Simulation summary

crystal  case  method  remark  result
reaction Ru(cymene)(tmm)* → Ru(tmm)* + cymene* on Ru(0001)  cymene: p-cymene, tmm: trimethylenemethane  harmonic transition-state theory on RPBE//rev-vdW-DF2  DFT didn't follow the whole path; the saddle is mainly another motion than the bond's breaking  log10 of the backward rate constant in s⁻¹ (300 °C, per site at unit coverages) -11.4; log10 of the reaction probability per collision from the gas (300 °C) -20.0
H2O(a) + O(a) → 2 OH(a) step at the rhodium (111) surface  -  harmonic transition-state theory on r²SCAN+rVV10//rev-vdW-DF2  the same calculation in rev-vdW-DF2 missed its lab check on barriers; the slab's lower magnetic state isn't used  log10 of the backward rate constant in s⁻¹ (300 °C, per site at unit coverages) 10.8
step NbCl2* + H* → NbCl* + HCl* on NbSi2(10-12) with Si termination  -  harmonic transition-state theory on optB88-vdW//rev-vdW-DF2  the same calculation in rev-vdW-DF2 missed its lab check on barriers  log10 of the backward rate constant in s⁻¹ (300 °C, per site at unit coverages) 10.8
surface step HCl* + O* → OH* + Cl* over Si-terminated WSi2(112) (tetragonal phase)  -  harmonic transition-state theory on r²SCAN+rVV10//rev-vdW-DF2  the same calculation in rev-vdW-DF2 missed its lab check on barriers; the surface itself rearranges  log10 of the backward rate constant in s⁻¹ (300 °C, per site at unit coverages) -2.8